Q: What does HSE give for a V_O–H complex near the m-HfO₂(001)/a-SiO₂ interface (0.6 Å into the amorphous SiO2 from interface 1) (remark: one site in one model; a metastable level; the passivant doesn't stay bonded at the defect; this method missed its lab check)?
A: The CTL (+2/+1) relative to the m-HfO₂ VBM is 1.76 eV.